r²SCAN predicts that LuMn2Ge2 (I4/mmm) has a net spin moment of 0.00 μ_B/atom.